Computed values

Rh3Ga2Al2 [R-3m]; DFT (r2SCAN); unscreened plasma energy of free electrons 5.35 eV; least unscreened plasma energy over polarisations 4.53 eV; lowest plasmon 19.41 eV; plasmonic quality −ε1/ε2 at 633 nm 0.17; sunlight absorbed by an opaque piece 40 %; daylight through a 10 nm film 28 %